DFT results

## CaCu₂ZnGa (Imm2)
r2SCAN results
closest Cu–Ga contact distance: 2.39 angstrom
closest Cu–Zn contact distance: 2.42 angstrom
closest Ca–Cu contact distance: 3.20 angstrom

## TlGeI₂Br (I4cm)
r²SCAN+rVV10 results
closest Ge–Br contact distance: 2.49 angstrom
closest Ge–I contact distance: 2.95 angstrom
closest Tl–I contact distance: 3.55 angstrom

## Ce(CN₂)Br (P2₁/m)
r2SCAN results
closest C–N contact distance: 1.21 angstrom
closest Ce–N contact distance: 2.56 angstrom
closest Ce–Br contact distance: 3.15 angstrom

## PbBrCl₅ (C2/c)
r²SCAN+rVV10 results
closest Br–Cl contact distance: 2.39 angstrom
closest Pb–Cl contact distance: 2.40 angstrom

## C₁₀H₁₂Cl₂O₄ (P2₁/c)
r²SCAN+rVV10 results
closest C–H contact distance: 1.08 angstrom
closest C–O contact distance: 1.22 angstrom
closest C–Cl contact distance: 1.81 angstrom

## YSbO₄ (P1̄)
r2SCAN results
closest Sb–O contact distance: 1.93 angstrom
closest Y–O contact distance: 2.19 angstrom

## BaSr3Pd (Pm-3m)
r2SCAN results
closest Sr–Pd contact distance: 3.08 angstrom
closest Ba–Sr contact distance: 4.35 angstrom

## Rh₂VGe (Cmcm)
r2SCAN results
closest Rh–Ge contact distance: 2.49 angstrom
closest Rh–V contact distance: 2.62 angstrom

## Na₂Ce₂US₆ (C2/m)
r²SCAN+rVV10 results
closest U–S contact distance: 2.68 angstrom
closest Ce–S contact distance: 2.82 angstrom
closest Na–S contact distance: 2.91 angstrom

## C₂₄H₂₆O₆S₂ (P1̄)
r²SCAN+rVV10 results
closest H–O contact distance: 1.02 angstrom
closest C–H contact distance: 1.08 angstrom
closest C–O contact distance: 1.23 angstrom
C–C nearest-neighbor distance: 1.39 angstrom
closest O–S contact distance: 1.52 angstrom

## Cs₂ZnSiO₄ (Cmc2₁)
r2SCAN results
closest Si–O contact distance: 1.63 angstrom
closest Zn–O contact distance: 1.92 angstrom
closest Cs–O contact distance: 2.99 angstrom

## BaScReO₆ (P312)
r2SCAN results
closest Re–O contact distance: 1.88 angstrom
closest Sc–O contact distance: 2.09 angstrom
closest Ba–O contact distance: 2.70 angstrom

## Sn4SiAs6 (Cc)
r²SCAN+rVV10 results
closest Si–As contact distance: 2.32 angstrom
closest Sn–As contact distance: 2.63 angstrom

## ordered Cs₁.₅K₀.₅RuO₄ (P3̄m1)
r2SCAN results
closest Ru–O contact distance: 1.75 angstrom
closest K–O contact distance: 2.68 angstrom
closest Cs–O contact distance: 2.91 angstrom

## CaPt₆Ga₁₂ (R3̄m)
r2SCAN results
closest Pt–Ga contact distance: 2.51 angstrom
closest Ca–Ga contact distance: 3.18 angstrom

## Mg₆IrIn₂ (P6̄2m)
r2SCAN results
closest Mg–Ir contact distance: 2.66 angstrom
closest Mg–In contact distance: 3.06 angstrom